Computed values

[AM05] BiCu2Sn (P-6m2), Cd_Sn, 1 in 8 (remark: doubtful: it includes the strain energy of another functional's geometry): energy of substitution = 0.38 eV